When Pb$_{2}$IBr$_{2}$Cl [Pmc2$_{1}$, no. 26] is calculated with r2SCAN+rVV10, the energy of formation is -1.07 eV/atom.
We ran PBE on CsPd₂AuTe₄ [No. 65] and found that its energy of formation is -0.43 eV/atom.
When PbLaOF3 [R3m] is calculated with r²SCAN, the energy of formation is -3.34 eV/atom.
We ran r²SCAN on MgZnNF [P$\bar{6}$m2, no. 187] and found that its energy of formation is -1.43 eV/atom.
When ThGeO$_{4}$ [P$\bar{4}$3m, no. 215] is calculated with r²SCAN, the energy of formation is -2.70 eV/atom.
We ran r2SCAN+rVV10 on Mg$_{3}$W$_{4}$Se$_{8}$Br$_{6}$ [P312, no. 149] and found that its energy of formation is -1.07 eV/atom.
When CsNaLi$_{3}$Cl$_{5}$ [Pm, no. 6] is calculated with r²SCAN, the energy of formation is -2.09 eV/atom.
We ran r2SCAN+rVV10 on CsCaI3 [Cmcm] and found that its energy of formation is -1.85 eV/atom.
When KHgSb [P4/nmm, no. 129] is calculated with r²SCAN, the energy of formation is -0.38 eV/atom.
When KGeBrCl2 [Pnma] is calculated with r2SCAN+rVV10, the energy of formation is -1.42 eV/atom.
When As2P2S4 [C2/c] is calculated with r²SCAN, the energy of formation is -0.17 eV/atom.
When Al$_{2}$C [Fm$\bar{3}$m, no. 225] is calculated with r²SCAN, the energy of formation is 0.95 eV/atom.
When rock salt KBr is calculated with optB86b-vdW, the energy of formation is -1.82 eV/atom. In experiments on it, the formation enthalpy is -93.7 kcal/mol (NaCl type, 298 K).
When BaBNF2 [P321] is calculated with r²SCAN, the energy of formation is -3.02 eV/atom.
We ran r²SCAN on Li3Pt3BeB [P-6] and found that its energy of formation is -0.61 eV/atom.
When Ni$_{2}$AlSi [Fm$\bar{3}$m, no. 225] is calculated with r²SCAN, the energy of formation is -0.54 eV/atom.